## cobalt disilicide (110) [Fm$\bar{3}$m]/K$_2$PtS$_2$(011) [Immm] junction
r2SCAN+rVV10 results
closest atomic contact across the interface: 2.46 angstrom
interface dipole potential step ΔV: 3.00 eV

## scandium dodecaboride (110) [Fm$\bar{3}$m]/Mg$_3$P$_2$O$_8$(011) [P2$_1$/c] junction
r2SCAN+rVV10 results
closest atomic contact across the interface: 1.49 angstrom
interface dipole potential step ΔV: 0.88 eV